DD-RSH-CAM gives interstitial B in 3C-SiC (F-43m) (remark: further charges may be stable) an E_ZPL (hole capture, initial charge +2) of 1.55 eV, a relaxation energy E_rel (hole capture, initial charge +2) of 0.77 eV and a free-to-bound emission peak (radiative hole capture, initial q = +2) of 0.78 eV. r2SCAN gives K₃Sr₂IrO₆ (C2/m, No. 12) a Vzz(Ir) of 21.0 ×10²¹ V/m² and an electric field gradient asymmetry η at the iridium nucleus of 0.07. HSE06 predicts that BaCu2F7 (C2/c) has a calculated bandgap of 0.64 eV. r2SCAN + spin-orbit coupling gives electrons in YNbPd₂Sn₂ (Pmn2₁, No. 31) (remark: The undoped crystal's own electrons and holes change the coefficient by 10 μV/K or more up to 10¹⁹ per cm³ at 600 K and up to 10²⁰ at 900 K, and the second set's often at heavier doping and lower temperature too. Those values hang on the gap, and on giving electrons and holes the same relaxation time. HSE06 gives these bands a gap of 0.54 eV) a thermopower S with 1e+18 carriers/cm³ at 900 K of -75 μV K⁻¹. r2SCAN gives AgTeSeO6 (C2/c) a ρλ figure of merit along the worst transport axis of 393 ×10⁻¹⁶ Ω m². r2SCAN predicts that CeFe₂H₆ (P6/mmm, No. 191) has a density of states at the Fermi energy of 0.11 per eV per atom and a γ_band of 2.25 mJ/(mol K²). r2SCAN+U gives CuNiP₂O₇ (C2, No. 5) an rms vibrational amplitude of copper along a single axis at T = 298 K of 0.107 angstrom, an rms vibrational amplitude of nickel along a single axis at T = 298 K of 0.084 angstrom, an rms vibrational amplitude of phosphorus along a single axis at T = 298 K of 0.065 angstrom and an rms vibrational amplitude of oxygen along a single axis at T = 298 K of 0.096 angstrom. r2SCAN + spin-orbit coupling gives Gd₂VO₄(AsO₄) (I4̄m2, No. 119) a magnetic anisotropy energy density of 0.21 MJ/m³ and an anisotropy energy E_ani of 0.11 meV per magnetic atom. G0W0 from r2SCAN gives BaCuTeF (P4/nmm, No. 129) (at the r2SCAN geometry) a calculated bandgap of 2.22 eV. In experiments on it, the band gap is 2.3 eV (298 K, bulk sample). r2SCAN + spin-orbit coupling predicts that Y₂FeRh₅B₂ (P4/mbm, No. 127) has an orbital moment of Fe for c-axis magnetisation of 0.053 μB, an yttrium orbital moment m_orb for S ∥ a of -0.004 μB and an iron orbital moment m_orb for S ∥ a of 0.061 μB. HSE06 gives a Ga-site vacancy (V_Ga) in Ga₄GeSb₂Te (I4̄2m, No. 121) a (2−/3−) charge transition level above the VBM of 0.62 eV and a (2−/3−) charge transition level below the CBM of 0.29 eV. r2SCAN+U shifted to the HSE06 gap gives Fe₃(AsO₄)₂(O₂)₄ (P1̄, No. 2) a calculated blueshift of the absorption onset from the bandgap of 0.01 eV, a direct absorption onset at α = 10 μm⁻¹ of 1.13 eV, an α at 589 nm (direct transitions only) of 4.3 per μm and an ideal PCE at 0.5 μm absorber thickness (direct transitions only) of 33.0 %. r2SCAN + spin-orbit coupling predicts that FeNi₂P (Pnma, No. 62) has an orbital moment of Fe for c-axis magnetisation of 0.056 μB, an orbital moment of P for c-axis magnetisation of 0.000 μB, an orbital magnetic moment of iron with spins along the b axis of 0.041 μB, an orbital magnetic moment of nickel with spins along the b axis of 0.007 μB and an orbital magnetic moment of phosphorus with spins along the b axis of -0.002 μB. r2SCAN gives GdIrSi₃ (I4mm, No. 107) a Vzz(Ir) of -10.3 ×10²¹ V/m² and an electric field gradient asymmetry η at the iridium nucleus of 0.00. r2SCAN+U predicts that MgMnP₂O₇ (C2, No. 5) has a phonon free energy Fph(600 K) of -1 meV per atom. r2SCAN + spin-orbit coupling gives TaCrSi (Pnma) an orbital moment of Ta for c-axis magnetisation of -0.008 μB, an orbital moment of Cr for c-axis magnetisation of 0.003 μB, a tantalum orbital moment m_orb for S ∥ a of -0.001 μB and a chromium orbital moment m_orb for S ∥ a of 0.001 μB.